Computed values

Compound & Symmetry & Functional & Density of states N(E) averaged over approximately EF ± 0.2 eV [states/eV per atom] \\
\hline
MgAu4Sn & F-43m, cubic & PBEsol & 0.362 \\